Formula, Symmetry, System, Functional, Result
tetragonal HfZr3S8, P4/mmm, -, MACE-MPA-0 (machine-learned potential), shear modulus (Hill average) 10.49 GPa; Young's modulus (Hill average) 30.45 GPa; elastic constant C11 119.5 GPa; elastic constant C12 118.7 GPa; elastic constant C13 70.83 GPa; elastic constant C33 168.3 GPa
triclinic InGaAl2Sb4, P1, P1 order with 58% unlike pairs, PET-MAD-S 1.6 (machine-learned potential), shear modulus (Hill average) 24.63 GPa; Young's modulus (Hill average) 63.04 GPa; highest zone-centre vibration of the computed cell 314.6 cm⁻¹; energy relative to the Cm order with 46% unlike pairs 0.618 meV/atom
cubic perovskite CsPbI3, -, -, revPBE, shear modulus (Hill average) 6.02 GPa; Young's modulus (Hill average) 15.57 GPa; elastic constant C11 28.52 GPa; elastic constant C12 4.55 GPa; elastic constant C44 3.65 GPa
Ta5NbC6, P-3m1, -, PET-MAD-S 1.6 (machine-learned potential), shear modulus (Hill average) 136.6 GPa; Young's modulus (Hill average) 346.4 GPa; elastic constant C11 424.1 GPa; elastic constant C12 133.0 GPa; elastic constant C13 190.9 GPa; elastic constant C33 360.5 GPa
tetragonal CaFeCoBi2, I-4m2, -, PET-OMat-S (machine-learned potential), shear modulus (Hill average) 17.05 GPa; Young's modulus (Hill average) 46.45 GPa; elastic constant C11 72.10 GPa; elastic constant C12 51.84 GPa; elastic constant C13 46.81 GPa; elastic constant C33 71.76 GPa
cubic Rb2SbNbO6, Fm-3m, -, r2SCAN, shear modulus (Hill average) 130.0 GPa; Young's modulus (Hill average) 314.3 GPa; elastic constant C11 378.8 GPa; elastic constant C12 80.94 GPa; elastic constant C44 118.7 GPa; Poisson's ratio (Hill average) 0.209
trigonal Ti3Mo3C4Si2, P-3m1, -, SevenNet-l3i5 (machine-learned potential), shear modulus (Hill average) 80.82 GPa; Young's modulus (Hill average) 213.1 GPa; elastic constant C11 303.2 GPa; elastic constant C12 137.1 GPa; elastic constant C13 154.5 GPa; elastic constant C33 260.5 GPa
rhombohedral AuZn3, R-3m, -, PET-OMAD-S (machine-learned potential), shear modulus (Hill average) 15.43 GPa; Young's modulus (Hill average) 44.01 GPa; elastic constant C11 118.0 GPa; elastic constant C12 107.0 GPa; elastic constant C13 58.28 GPa; elastic constant C33 210.3 GPa